Calculated properties

crystal	space group	theory	remark	E_f [eV atom⁻¹]
Ge3Sn3S4Se2	C2/m, monoclinic	HSE	doubtful: it includes the strain energy of another functional's geometry	-0.2
Ti4RuAl5	P4/mmm	OFR2	doubtful: it includes the strain energy of another functional's geometry	-0.5
Cu2GeSSe2	Cmc21, orthorhombic	PET-MAD-S 1.6 (machine-learned potential)	-	-0.3
ordered Pt3In0.5Al0.5	P4/mmm, tetragonal	r2SCAN-L	-	-0.5
Cu7Ni2Sn2Sb	P-3m1, trigonal	GGA-PBEsol	-	0.0
Zr5Ta	P-62m, hexagonal	r2SCAN+rVV10	-	0.1
NbAu6Zn	P4/mmm	vdW-DF-C09	doubtful: it includes the strain energy of another functional's geometry	0.0
SrPdSb	P63/mmc, hexagonal	HSE	-	-1.1
SrAgTeBr	P4/nmm	PET-OMat-S (machine-learned potential)	-	-1.2
Au3PS4	I-42m, tetragonal	rSCAN	doubtful: it includes the strain energy of another functional's geometry	0.0
Rb2AgNiF6	Fm-3m, cubic	GGA-PBEsol	-	-2.1
SbAl7P2As6	Pm, monoclinic	PBEsol+D3(BJ)	doubtful: it includes the strain energy of another functional's geometry	-0.2
Rh2Cu	P2/m, monoclinic	MACE-MPA-0 (machine-learned potential)	-	0.1
W2Au	I4/mmm, tetragonal	GGA-PBEsol	-	0.4
MgZnPbVO6	R3	GGA-PBEsol	-	-1.9
FeAu7	I4/mmm, tetragonal	HSE	-	0.0